Simulation summary

Calculations on the (V_{O}–Hf_{Al}) defect complex in corundum (Al₂O₃) (charge -2, spin 1/2, about C1 symmetry, nucleus: Al with 5 O at 1.85 to 2.13 Å, 2.59 Å from the atom with the most spin) with HSE06 yield a quadrupole coupling eQVzz/h of ²⁷Al of -16.6 MHz, a field-gradient asymmetry η of 0.38, a net spin on the atom (in its Voronoi cell) of 0.060 electrons, a net s spin on the atom (in its PAW sphere) of 0.007 electrons, a net p spin on the atom (in its PAW sphere) of 0.008 electrons and a net d spin on the atom (in its PAW sphere) of 0.004 electrons. With r2SCAN on HSE06 geometries, we obtain for the (Zn_{Al}–Li_{Al}) defect complex in AlN (charge 0, spin 3/2, about Cs symmetry, nucleus: Al with 4 N at 1.87 to 1.89 Å, 1.89 Å from the atom with the most spin, mean of 2 alike, the higher in isotropic coupling's size of 2 such) a quadrupole coupling eQVzz/h of ²⁷Al of 3.12 MHz and a net spin on the atom (in its Voronoi cell) of -0.004 electrons.